Calculated properties

r2SCAN+SOC predicts that a Cd dopant on a Mg site in Mg₂Rh (space group I4/mcm) (substitution level 1/16) has a DOS within ~0.4 eV of E_F of 0.390 states/eV per atom.
mBEEF gives CrSb₃S₈ (space group R3̄m) a DOS within ~0.4 eV of E_F of 0.295 states/eV per atom, a spin polarization P close to the Fermi level of -10.71 % and a largest single-site spin moment (m_max) of 2.768 Bohr magnetons.
GAM gives Ca₂MgZn₄Ge₃ (space group P4̄m2) a DOS within ~0.4 eV of E_F of 0.249 states/eV per atom.
r2SCAN meta-GGA predicts that BaAuCu (space group P6̄m2) (remark: doubtful) has a DOS within ~0.4 eV of E_F of 0.392 states/eV per atom.
mBEEF predicts that a neutral C interstitial in MgCu6Al (space group P-6m2) (24-atom cell) has a DOS within ~0.4 eV of E_F of 0.268 states/eV per atom.
DFT (PBEsol) predicts that the neutral C interstitial in Ga₃Se₄ (space group P4̄3m) (cell size N_atoms = 28) has a DOS within ~0.4 eV of E_F of 0.258 states/eV per atom.
r2SCAN+D4 gives Cu substituting for Zn in BaCaZn (space group P4/nmm) (1 in 8) a DOS within ~0.4 eV of E_F of 0.896 states/eV per atom.
HSE06 hybrid DFT gives La₆As₂SbBi₃ (space group P1̄) a DOS within ~0.4 eV of E_F of 0.104 states/eV per atom.
HSE06 hybrid DFT gives a neutral Sc-site vacancy (12-fold site) in Sc₅Ga₂Te (space group Fmmm) (cell size N_atoms = 32) a DOS within ~0.4 eV of E_F of 0.812 states/eV per atom.
WC gives a F dopant on a N site in molybdenum mononitride (space group P6₃/mmc) (substitution level 1/16) a DOS within ~0.4 eV of E_F of 0.472 states/eV per atom.
HSE06 hybrid DFT predicts that a neutral Ni-site vacancy in NiBi₂O₆ (space group Pnnm) (cell size N_atoms = 36) has a DOS within ~0.4 eV of E_F of 0.174 states/eV per atom.
r2SCAN meta-GGA predicts that Pd3Sn4 (space group P-1) has a DOS within ~0.4 eV of E_F of 0.369 states/eV per atom.
HSE06 hybrid DFT predicts that a B dopant on a C site (site 1 of 3) in Ge₂Si₃C₃ (space group Pm) (substitution level 1/12) has a DOS within ~0.4 eV of E_F of 0.085 states/eV per atom.
DFT (PBEsol) predicts that a Ru dopant on a W site in tungsten digermanide (space group I4/mmm) (substitution level 1/9) has a DOS within ~0.4 eV of E_F of 0.294 states/eV per atom.
mBEEF predicts that a Sn dopant on a Si site (site 6 of 7) in Si₇C₃Ge₄ (space group P1) (substitution level 1/14) has a DOS within ~0.4 eV of E_F of 0.049 states/eV per atom.
HSE06 hybrid DFT gives TaMo₂ (space group P3̄m1) a DOS within ~0.4 eV of E_F of 0.441 states/eV per atom.
r2SCAN meta-GGA predicts that an In dopant on a Si site in LaZnSi (space group P6₃/mmc) (substitution level 1/12) has a DOS within ~0.4 eV of E_F of 0.588 states/eV per atom.
HISS predicts that a Nb dopant on a Pd site in A15 V₃Pd (space group Pm3̄n) (substitution level 1/8) has a DOS within ~0.4 eV of E_F of 0.548 states/eV per atom.
r2SCAN meta-GGA predicts that a Sn dopant on a Ta site in Ti₂Ta₂C₃ (space group P1̄) (substitution level 1/8) has a DOS within ~0.4 eV of E_F of 0.326 states/eV per atom.
HSE06 hybrid DFT predicts that a Mo dopant on a Nb site (7-fold site) in Nb₅Se₄ (space group I4/m) (substitution level 1/15) has a DOS within ~0.4 eV of E_F of 0.422 states/eV per atom.
DFT (PBEsol) predicts that a neutral Ga-site vacancy (site 2 of 4) in La₂Au₃Ga₅ (space group P4̄m2) (cell size N_atoms = 30) has a DOS within ~0.4 eV of E_F of 0.492 states/eV per atom.
LDA+U gives plutonium trichloride (space group P6₃/m) (remark: doubtful) a DOS within ~0.4 eV of E_F of 0.658 states/eV per atom and a spin polarization P close to the Fermi level of 100 %.
BEEF-vdW predicts that a neutral Ge-site vacancy in TaVGe (space group P4/nmm) (cell size N_atoms = 24) has a DOS within ~0.4 eV of E_F of 0.628 states/eV per atom.
mTASK predicts that a neutral As-site vacancy in CaYNi₂As₂ (space group P3̄m1) (cell size N_atoms = 24) has a DOS within ~0.4 eV of E_F of 0.467 states/eV per atom.
DFT-LDA predicts that a Pb dopant on an Al site in Ti₅NbAl₂C₄ (space group P3̄m1) (Pb doping level: 25%) has a DOS within ~0.4 eV of E_F of 0.353 states/eV per atom.
HSE06 hybrid DFT gives a neutral Pd-on-Zn antisite in Pd8Zn2P (space group P4/mmm) (44-atom cell) a DOS within ~0.4 eV of E_F of 0.391 states/eV per atom.
r2SCAN meta-GGA gives SrMg6Al2 (space group P4/mmm) a DOS within ~0.4 eV of E_F of 0.415 states/eV per atom.
DFT-LDA predicts that a B dopant on a C site (next to 2 Nb and 4 Zr) in Zr₃NbC₄ (space group Cmmm) (B doping level: 12.5%) has a DOS within ~0.4 eV of E_F of 0.215 states/eV per atom.
DFT (PBEsol) predicts that CsRbAg2Br6 (space group I-4m2) has a DOS within ~0.4 eV of E_F of 0.243 states/eV per atom and an energy relative to the composition-weighted average of RbAgBr₃ and CsAgBr₃ in their I4/m forms of 0.456 meV/atom.
DFT (PBEsol) gives a neutral As-site vacancy in SrAg₆As₂ (space group P4/mmm) (cell size N_atoms = 36) a DOS within ~0.4 eV of E_F of 0.302 states/eV per atom.
DFT-LDA predicts that Zr3Pt3AlGa2 (space group Amm2) has a DOS within ~0.4 eV of E_F of 0.389 states/eV per atom.
r2SCAN meta-GGA gives a Nb dopant on an Y site in yttrium hexaboride (space group Pm3̄m) (substitution level 1/8) (remark: doubtful) a DOS within ~0.4 eV of E_F of 0.132 states/eV per atom.